formula  space group  functional  remark  result
Nb2CrRu3  R-3m, no. 166  PET-OMat-S (machine-learned potential)  -  VRH shear modulus G 61.57 GPa; Young's modulus E in the Hill approximation 169.7 GPa; C11 341.4 GPa; C12 181.7 GPa; C13 176.6 GPa; C33 331.1 GPa
Zr4Ta4Rh  I4/mmm  PET-OMat-S (machine-learned potential)  -  VRH shear modulus G 18.90 GPa; Young's modulus E in the Hill approximation 54.17 GPa; C11 164.0 GPa; C12 109.1 GPa; C13 127.6 GPa; C33 152.9 GPa
Ca2PdCuAl4  Amm2, no. 38  MACE-MPA-0 (machine-learned potential)  -  VRH shear modulus G 38.53 GPa; Young's modulus E in the Hill approximation 94.47 GPa; Poisson's ratio (Voigt–Reuss–Hill average) 0.226; isotropic aggregate VP 5.334 km s⁻¹; aggregate shear-wave velocity VS 3.173 km s⁻¹; θD from elastic constants 389.1 K
Ca4Mg5Sc  P4/mmm, no. 123  MACE-MPA-0 (machine-learned potential)  -  VRH shear modulus G 16.55 GPa; Young's modulus E in the Hill approximation 41.42 GPa; C11 38.67 GPa; C12 21.44 GPa; C13 23.07 GPa; C33 37.64 GPa
RbAgZnS2  Cmme, no. 67  PET-MAD-S 1.6 (machine-learned potential)  -  VRH shear modulus G 8.21 GPa; Young's modulus E in the Hill approximation 22.00 GPa; Poisson's ratio (Voigt–Reuss–Hill average) 0.340; isotropic aggregate VP 2.833 km s⁻¹; aggregate shear-wave velocity VS 1.394 km s⁻¹; θD from elastic constants 158.6 K
TiP2O6F2  P-3, no. 147  SevenNet-l3i5+D3(BJ) (machine-learned potential)  -  VRH shear modulus G 21.58 GPa; Young's modulus E in the Hill approximation 49.34 GPa; C11 91.69 GPa; C12 -15.59 GPa; C13 18.82 GPa; C33 18.70 GPa
CaIr2Al9  P6/mmm, no. 191  MACE-MPA-0 (machine-learned potential)  -  VRH shear modulus G 37.99 GPa; Young's modulus E in the Hill approximation 100.0 GPa; C11 154.4 GPa; C12 90.10 GPa; C13 63.99 GPa; C33 102.4 GPa
Hf2MoZn2  Cmmm, no. 65  PET-MAD-S 1.6 (machine-learned potential)  -  VRH shear modulus G 44.55 GPa; Young's modulus E in the Hill approximation 119.0 GPa; Poisson's ratio (Voigt–Reuss–Hill average) 0.335; isotropic aggregate VP 4.038 km s⁻¹; aggregate shear-wave velocity VS 2.010 km s⁻¹; θD from elastic constants 258.2 K
CoAuSn4  R-3m  SevenNet-0 (machine-learned potential)  -  VRH shear modulus G 14.08 GPa; Young's modulus E in the Hill approximation 39.65 GPa; C11 83.44 GPa; C12 59.66 GPa; C13 67.35 GPa; C33 98.85 GPa
Nb6Ag3Hg  Amm2  PET-MAD-S 1.6 (machine-learned potential)  -  VRH shear modulus G 40.13 GPa; Young's modulus E in the Hill approximation 110.0 GPa; maximum zone-centre vibrational frequency of the computational cell 213.5 cm⁻¹; ΔE_mix vs. I4/mmm Nb3Ag2 and I4/mmm Nb3Hg2 -13.68 meV atom⁻¹; Poisson's ratio (Voigt–Reuss–Hill average) 0.371; isotropic aggregate VP 4.431 km s⁻¹
ordered Hf0.8Ti0.2Zn  P4/mmm, no. 123  PET-OMAD-S (machine-learned potential)  -  VRH shear modulus G 40.12 GPa; Young's modulus E in the Hill approximation 108.2 GPa; C11 136.9 GPa; C12 108.9 GPa; C13 109.9 GPa; C33 136.3 GPa
CuAg3Zn2Zr2Se8  C2, no. 5  PET-OMat-S (machine-learned potential)  -  VRH shear modulus G 11.78 GPa; Young's modulus E in the Hill approximation 32.73 GPa; maximum zone-centre vibrational frequency of the computational cell 255.9 cm⁻¹; ΔE_mix vs. Fmm2 Cu2ZnZrSe4 and Fmm2 Ag2ZnZrSe4 2.573 meV atom⁻¹; Poisson's ratio (Voigt–Reuss–Hill average) 0.389; isotropic aggregate VP 3.499 km s⁻¹
Nb5Cu  P4/mmm, no. 123  PET-OMat-S (machine-learned potential)  -  VRH shear modulus G 30.48 GPa; Young's modulus E in the Hill approximation 86.25 GPa; C11 222.6 GPa; C12 152.6 GPa; C13 127.9 GPa; C33 258.4 GPa
Mo4Rh8Co3Ni  Cm  MACE-MPA-0 (machine-learned potential)  -  VRH shear modulus G 132.7 GPa; Young's modulus E in the Hill approximation 343.1 GPa; maximum zone-centre vibrational frequency of the computational cell 240.3 cm⁻¹; ΔE_mix vs. Amm2 MoRh2Co and Amm2 MoRh2Ni -2.536 meV atom⁻¹; Poisson's ratio (Voigt–Reuss–Hill average) 0.293; isotropic aggregate VP 6.416 km s⁻¹
ZnTeO3  Pnma, no. 62  r2SCAN meta-GGA  -  VRH shear modulus G 45.96 GPa; Young's modulus E in the Hill approximation 116.1 GPa; Poisson's ratio (Voigt–Reuss–Hill average) 0.264; isotropic aggregate VP 4.680 km s⁻¹; aggregate shear-wave velocity VS 2.652 km s⁻¹; θD from elastic constants 380.9 K
Rh2Zn4GeSi  P-6m2  PET-OMat-S (machine-learned potential)  -  VRH shear modulus G 53.81 GPa; Young's modulus E in the Hill approximation 141.2 GPa; C11 227.1 GPa; C12 128.1 GPa; C13 59.08 GPa; C33 196.9 GPa
Zn6S2Te3Se  P1, no. 1  PET-MAD-S 1.6 (machine-learned potential)  -  VRH shear modulus G 27.88 GPa; Young's modulus E in the Hill approximation 71.79 GPa; maximum zone-centre vibrational frequency of the computational cell 297.4 cm⁻¹; ΔE_mix vs. Cc Zn3SSe2 and Cc Zn3STe2 7.545 meV atom⁻¹; Poisson's ratio (Voigt–Reuss–Hill average) 0.287; isotropic aggregate VP 4.226 km s⁻¹
NaYSSe  R3m  MACE-MPA-0 (machine-learned potential)  -  VRH shear modulus G 24.16 GPa; Young's modulus E in the Hill approximation 59.73 GPa; C11 89.02 GPa; C12 23.15 GPa; C13 17.28 GPa; C33 55.98 GPa
Ti2NiAl3  P63/mmc, no. 194  r2SCAN meta-GGA  doubtful  VRH shear modulus G 101.5 GPa; Young's modulus E in the Hill approximation 242.7 GPa; C11 262.8 GPa; C12 57.35 GPa; C13 71.23 GPa; C33 274.4 GPa
CaRuCoAs2  I-4m2, no. 119  MACE-MPA-0 (machine-learned potential)  -  VRH shear modulus G 29.03 GPa; Young's modulus E in the Hill approximation 75.92 GPa; C11 160.8 GPa; C12 57.45 GPa; C13 46.51 GPa; C33 57.57 GPa
ordered BeSe0.5Te0.5  I-42d, no. 122  PET-MAD-S 1.6 (machine-learned potential)  -  VRH shear modulus G 46.82 GPa; Young's modulus E in the Hill approximation 113.1 GPa; C11 108.8 GPa; C12 41.69 GPa; C13 42.98 GPa; C33 108.6 GPa
RbLiPdF6  P312, no. 149  DFT (PBEsol)  -  VRH shear modulus G 11.98 GPa; Young's modulus E in the Hill approximation 31.27 GPa; C11 42.82 GPa; C12 18.27 GPa; C13 18.43 GPa
PbSn2Se2Te  P3m1, no. 156  PET-OMat-S (machine-learned potential)  -  VRH shear modulus G 10.08 GPa; Young's modulus E in the Hill approximation 27.29 GPa; C11 61.15 GPa; C12 21.81 GPa; C13 23.62 GPa; C33 32.52 GPa
Ag4AlIn3Se8  C2, no. 5  PET-OMat-S (machine-learned potential)  -  VRH shear modulus G 14.55 GPa; Young's modulus E in the Hill approximation 39.44 GPa; maximum zone-centre vibrational frequency of the computational cell 322.7 cm⁻¹; ΔE_mix vs. I-42d AgInSe2 and I-42d AgAlSe2 3.681 meV atom⁻¹; Poisson's ratio (Voigt–Reuss–Hill average) 0.355; isotropic aggregate VP 3.494 km s⁻¹
MnNiSn  P63/mmc, no. 194  PET-OMat-S (machine-learned potential)  -  VRH shear modulus G 25.59 GPa; Young's modulus E in the Hill approximation 70.76 GPa; C11 155.9 GPa; C12 131.2 GPa; C13 46.61 GPa; C33 158.6 GPa
CsRbK2Pt2Te4  C2  PET-OMat-S (machine-learned potential)  -  VRH shear modulus G 7.80 GPa; Young's modulus E in the Hill approximation 20.82 GPa; maximum zone-centre vibrational frequency of the computational cell 171.6 cm⁻¹; ΔE_mix vs. Imm2 RbKPtTe2 and Imm2 CsKPtTe2 0.871 meV atom⁻¹; Poisson's ratio (Voigt–Reuss–Hill average) 0.334; isotropic aggregate VP 2.384 km s⁻¹
BaSrZrTiO6  F-43m, no. 216  SevenNet-0+D3(BJ) (machine-learned potential)  -  VRH shear modulus G 87.82 GPa; Young's modulus E in the Hill approximation 223.7 GPa; maximum zone-centre vibrational frequency of the computational cell 805.9 cm⁻¹; Poisson's ratio (Voigt–Reuss–Hill average) 0.274; isotropic aggregate VP 7.082 km s⁻¹; aggregate shear-wave velocity VS 3.952 km s⁻¹
TaVN  Cm, no. 8  MACE-MPA-0 (machine-learned potential)  -  VRH shear modulus G 87.99 GPa; Young's modulus E in the Hill approximation 236.0 GPa; maximum zone-centre vibrational frequency of the computational cell 554.2 cm⁻¹; Poisson's ratio (Voigt–Reuss–Hill average) 0.341; isotropic aggregate VP 5.709 km s⁻¹; aggregate shear-wave velocity VS 2.804 km s⁻¹
RbBa2TaO5  Immm, no. 71  MACE-MPA-0 (machine-learned potential)  -  VRH shear modulus G 31.53 GPa; Young's modulus E in the Hill approximation 82.38 GPa; Poisson's ratio (Voigt–Reuss–Hill average) 0.306; isotropic aggregate VP 4.288 km s⁻¹; aggregate shear-wave velocity VS 2.266 km s⁻¹; θD from elastic constants 284.3 K
Mo2Ga2C  P63/mmc, no. 194  PET-MAD-S 1.6 (machine-learned potential)  -  VRH shear modulus G 73.17 GPa; Young's modulus E in the Hill approximation 190.1 GPa; C11 229.7 GPa; C12 96.00 GPa; C13 112.3 GPa; C33 348.8 GPa
MgLiCuSiSTe3  P1  PET-OMAD-S+D3(BJ) (machine-learned potential)  -  VRH shear modulus G 15.88 GPa; Young's modulus E in the Hill approximation 42.89 GPa; maximum zone-centre vibrational frequency of the computational cell 464.9 cm⁻¹; ΔE_mix vs. Cm MgCu2SiSTe3 and Cm MgLi2SiSTe3 2.459 meV atom⁻¹; Poisson's ratio (Voigt–Reuss–Hill average) 0.351; isotropic aggregate VP 3.893 km s⁻¹
Zr2WGe2  P4/mbm, no. 127  PET-OMAD-S (machine-learned potential)  -  VRH shear modulus G 92.18 GPa; Young's modulus E in the Hill approximation 232.1 GPa; C11 274.9 GPa; C12 142.4 GPa; C13 96.60 GPa; C33 236.1 GPa